Computed values

barium ruthenium phosphide (BaRuP) (#129), (1 0 1) facet, t_film = 3.7 Å by PBEsol+DMFT => computed Eg 0.00 eV
intermetallic ScTi4Ir5 (#123), (1 1 0) facet, t_film = 4.2 Å by HSE06 hybrid DFT => computed Eg 0.00 eV
Pb3GeSi4C4Sn4 (C2) by r2SCAN meta-GGA => computed Eg 0.00 eV
Ti2NbGe2 (P4/mbm), (100) surface, 6.8 Å film by r²SCAN+D3(BJ) => computed Eg 0.00 eV
Rb2PdP2 (Cmcm) by r2SCAN meta-GGA => computed Eg 1.25 eV
ordered In0.6Ga0.4Te (#139), (0 0 1) facet, t_film = 15.0 Å by HSE12 => computed Eg 0.00 eV
intermetallic Fe4Pd4Ni5 (#87) by DFT (PBEsol) => computed Eg 0.00 eV
Mg6Se2STe3 (#157) by revTPSS => computed Eg 1.96 eV